Computed values

Within PET-OMat-S (machine-learned potential), In₄NPAs₂ (R3m) is found to have an enthalpy of formation of 0.0 eV/atom.
Within PET-MAD-S 1.6 (machine-learned potential), Zn₃PAs (Cmme) is found to have an atomic volume of 19 Å³/atom.
tetragonal PTO was studied in PBE0, where its calculated band gap E_g equals 4.0 eV.
Al₄TeSe₂S (P3m1) was studied in PET-MAD-S 1.6+D3(BJ) (machine-learned potential), where its single-crystal elastic constant C44 equals 7.55 GPa.
ZnMgSeTe (P3m1) was studied in r²SCAN, where its effective mass of electrons equals 0.15 mₑ.
Within PBE+D3(BJ), ScNbSe4 (P-6m2) (+1.2% biaxial strain in the (0001) plane) is found to have an atomic volume of 22 Å³/atom.
K₅Mn₃O₆ (I4̄2d) was studied in PBE+U, where its magnetic moment equals 1.0 μ_B/atom.
Within PBE, In2GaAl3N6 (Cm) (remark: doubtful: it includes the strain energy of another functional's geometry) is found to have an enthalpy of formation of -0.6 eV/atom.